Computed values

Compound & Space group & Functional & Remark & Result \\
\hline
CoPd$_{2}$Ni$_{9}$ & P4/mmm & DFT (r2SCAN) & - & net magnetization 0.79 μB/atom \\
Fe3Co & Immm & DFT (PBEsol) & - & E$_{form}$ -0.03 eV atom⁻¹ \\
HfZr4C4N & I4/mmm & SevenNet-l3i5 (machine-learned potential) & - & minimum optical phonon frequency ω$_{min}$ at the Γ point (imaginary modes negative) 91.88 cm-1 \\
LiTiIrSn & F-43m & RPA@r²SCAN & doubtful: it includes the strain energy of another functional's geometry & E$_{form}$ -0.74 eV atom⁻¹ \\